First-principles data

* amorphous indium gallium zinc oxide with an atomic ratio of In:Ga:Zn = 1:1:2, In atom (neighbours O at 2.07, 2.07 and 2.12 Å; nearest metal Zn at 2.99 Å; 3.38 Å from the defect) with the most spin in its sphere at an O vacancy holding one H (charge 0; as H on metal; the missing O was bonded to 3 In and 1 Zn; nearest metals Zn at 1.9 Å, In at 2.2 Å, In at 2.8 Å, In at 3.4 Å and Zn at 3.8 Å): HSE06 on r2SCAN geometries (remark: not checked against measurements; a learned potential made the glass; this method's Ga and In couplings were 30 to 70% too small in two measured radicals; the isotropic part lacks core polarization; this form is never the stable one in HSE06) isotropic ¹¹⁵In hyperfine coupling 4029 MHz, principal ¹¹⁵In hyperfine value (smallest in size) 3930 MHz, principal ¹¹⁵In hyperfine value (middle in size) 3937 MHz, principal ¹¹⁵In hyperfine value (largest in size) 4221 MHz
* the gas-phase reaction Si(CH3)3(NHSi(CH3)3) + Si(NH2)4 → Si(CH3)3(NH2) + Si(CH3)3(NHSi(NH2)3), second reactant: a molecular model of an amino group; surface modeled: silicon nitride: r2SCAN-D4//ωB97X-D3(BJ) (remark: not checked against measurements; part of the path wasn't followed, so the barrier may be higher) transition-state enthalpy at 298 K (relative to the separated reactants, singlet path) 121.9 kJ/mol
* Ti₃SiC₂ (space group P6₃/mmc, hexagonal), vacancy-mediated migration of tungsten, Si-site substitutional–vacancy pair, vacancy also on the Si site: PBEsol on r2SCAN geometries (remark: the same calculation in r2SCAN missed its lab check) activation energy of diffusion at a fixed vacancy concentration 0.97 eV
* gaseous tetraethylgermane (GeEt4), Ge atom (bonded to 4 C), isolated molecular species: r2SCAN on r2SCAN+rVV10 geometries Bader charge of Ge (ground state) 1.48 e, Bader charge of Ge (with the core hole, counting its charge) 1.37 e
* am-Al₂O₃ with a surface F concentration of 7.2 at./nm², O atom (bonded to N, and to Al of the surface) of intact adsorbed N2O, 0.90 nm⁻² coverage: r2SCAN ΔSCF on r2SCAN+rVV10 geometries (remark: not checked against measurements; one small patch, and a learned potential made the glass; the surface is metastable, as it has a lower form) core-level O 1s binding-energy shift (relative to O bonded to N in gaseous N2O) 0.99 eV, initial-state part of the O 1s shift (relative to O bonded to N in gaseous N2O) 2.12 eV, final-state (screening) part of the O 1s shift (relative to O bonded to N in gaseous N2O) -1.13 eV
* ScNiSn (space group Pnma), r2SCAN structure, axes b < a < c: PBEsol + Boltzmann transport with a constant mean free path (remark: not checked against measurements) transverse orbital magnetoresistance Δρ/ρ (averaged over three axes, with field times mean free path at 100 T nm) 1.9 %, transverse orbital magnetoresistance Δρ/ρ (averaged over three axes, with field times mean free path at 1000 T nm) 40 %, longitudinal orbital magnetoresistance Δρ/ρ (averaged over three axes, with field times mean free path at 100 T nm) 1.1 %, longitudinal orbital magnetoresistance Δρ/ρ (averaged over three axes, with field times mean free path at 1000 T nm) 19 %
* intermediate in the aqueous cleavage of the B-O bond of B(OH)2-OSi(OH)3 (a cluster model of borosilicate glass) by water (helped by NH3), 3 further explicit waters, etchant at 1 mol/L, associative path; at this point: adduct: ωB97M-V/SMD//B3LYP-D4 B-O Wiberg bond order (bond to the leaving group) 0.77, intrinsic atomic orbital charge on the central B 0.87 e, intrinsic atomic orbital charge on the leaving O -0.91 e
* (101) face of alpha-cristobalite SiO₂ carrying 4.9 hydroxyls per square nanometre as single silanols, Cl atom (in CHCl2HfO2; bonded to Hf; one of 2 alike) of the adsorbed product of the step O-HfCl3* + HCOOH → O-HfCl2(O2CH)* + HCl (earlier: HfCl4 binds at O-H and loses Cl as HCl), 0.61 nm⁻² coverage: r2SCAN+rVV10 (remark: the product may have lower forms) bond length Cl-Hf 2.33 Å, height above the adsorbate-free surface's top heavy atom 2.8 Å